intermetallic Cu4PtAl5 [P4/mmm, tetragonal]
functional: PET-OMat-S (machine-learned potential)
C11: 118.7 GPa
C12: 122.5 GPa
C13: 118.2 GPa
C33: 196.9 GPa
C44: 71.82 GPa

TiFeSi2 [Fm-3m]
functional: PET-OMat-S (machine-learned potential)
remark: doubtful: the cell is unstable against strain in DFT
C11: 125.4 GPa
C12: 155.2 GPa
C44: -82.77 GPa

cesium niobate [R3m, rhombohedral]
functional: DFT (PBEsol)
remark: doubtful: the cell is unstable against strain in DFT
C11: 156.4 GPa
C12: 47.64 GPa
C13: 16.29 GPa
C33: 163.7 GPa
C44: 9.38 GPa

intermetallic Ni7Ir [P4/mmm, tetragonal]
functional: SevenNet-0 (machine-learned potential)
remark: doubtful: the cell is unstable against strain in DFT
C11: 389.2 GPa
C12: 76.05 GPa
C13: 204.2 GPa
C33: 284.9 GPa
C44: 112.5 GPa

LaNbS4 (lanthanum niobium sulfide) [I4_1/a, tetragonal]
functional: DFT (PBEsol)
remark: doubtful: the cell is unstable against strain in DFT
C11: 91.54 GPa
C12: 55.38 GPa
C13: 45.85 GPa
C33: 77.60 GPa
C44: 10.69 GPa

oxygen [P4_2/mnm, tetragonal]
functional: rev-vdW-DF2
remark: doubtful: the cell is unstable against strain in DFT
C11: 2.70 GPa
C12: 7.44 GPa
C13: 4.05 GPa
C33: 6.84 GPa
C44: -63.01 GPa

Ta [Fm-3m]
functional: DFT (PBEsol)
remark: doubtful: the cell is unstable against strain in DFT
C11: 102.3 GPa
C12: 253.9 GPa
C44: 51.98 GPa

BrLu3O4 [P4/mmm, tetragonal]
functional: PET-MAD-S 1.6 (machine-learned potential)
remark: doubtful: the cell is unstable against strain in DFT
C11: 203.9 GPa
C12: 72.89 GPa
C13: 20.23 GPa
C33: 160.9 GPa
C44: -9.37 GPa

MnPt2Sb (manganese platinum antimonide) [Fm-3m, cubic]
functional: PET-OMat-S (machine-learned potential)
remark: doubtful: the cell is unstable against strain in DFT
C11: 103.9 GPa
C12: 135.4 GPa
C44: 31.89 GPa

Mg2Nb2Sc [I4/mmm]
functional: SevenNet-0 (machine-learned potential)
C11: 100.6 GPa
C12: 62.77 GPa
C13: 58.35 GPa
C33: 108.6 GPa
C44: 25.36 GPa

intermetallic Ru2Mn [P-3m1, trigonal]
functional: DFT-LDA
remark: not the ground state; doubtful
C11: 460.6 GPa
C12: 294.1 GPa
C13: 132.9 GPa
C33: 544.3 GPa
C44: 39.60 GPa
E_MCA (positive: easy axis, negative: easy plane): 0.002 meV per atom

BaPdO3 [P63/mmc]
functional: vdW-DF3-opt2
remark: doubtful: the cell is unstable against strain in DFT
C11: 145.5 GPa
C12: 55.63 GPa
C13: 37.14 GPa
C33: 203.6 GPa
C44: -14.62 GPa